Simulation summary

With HSE06, we obtain for tetragonal Cu1 In2 O4 [I4_1/amd] a largest atomic spin magnetic moment of 0.813 Bohr magnetons.

With PBE, we obtain for neutral interstitial H in rhombohedral Ga1 La1 O6 Sc2 [R3] (calculated in a cell of 40 atoms) a largest atomic spin magnetic moment of 0.123 Bohr magnetons.

With r²SCAN+D3(BJ), we obtain for a neutral Mg vacancy defect in cubic H3 Mg3 N1 [Pm-3m] (calculated in a cell of 56 atoms) a largest atomic spin magnetic moment of 0.393 Bohr magnetons.

With PBE, we obtain for monoclinic F6 K2 Mg1 Mn1 [C2/m] a largest atomic spin magnetic moment of 4.189 Bohr magnetons.

Calculations on CdCl2-type CoCl2 with LDA yield a largest atomic spin magnetic moment of 2.449 Bohr magnetons. Measurements on CoCl2 (R-3m) find an ordered moment of 3.1 μB (rhombohedral, for Co, neutron diffraction).

Calculations on monoclinic Mo1 O8 Ta3 [Cm] with HSE06 yield a largest atomic spin magnetic moment of 1.258 Bohr magnetons.

With PBE, we obtain for a neutral B interstitial in B4NP3 [Pmm2] (32-atom cell) a largest atomic spin magnetic moment of 0.191 Bohr magnetons.

Calculations on CrOCl [Pmmn] with r2SCAN yield a largest atomic spin magnetic moment of 2.912 Bohr magnetons.

Calculations on a neutral Sb vacancy defect (site 1 of 2) in monoclinic Bi1 Sb1 Se1 Te2 [Cm] (calculated in a cell of 30 atoms) with rev-vdW-DF2 yield a largest atomic spin magnetic moment of 0.100 Bohr magnetons.

Calculations on monoclinic O8 Ti3 V1 [C2/m] with PBE yield a largest atomic spin magnetic moment of 0.845 Bohr magnetons.

With PBEsol, we obtain for rhombohedral F3 Li1 V1 [R3c] (remark: doubtful) a largest atomic spin magnetic moment of 2.204 Bohr magnetons.

Calculations on an atomically thin sheet of Cl6 Co1 Cr1 with PBEsol yield a largest atomic spin magnetic moment of 2.755 Bohr magnetons.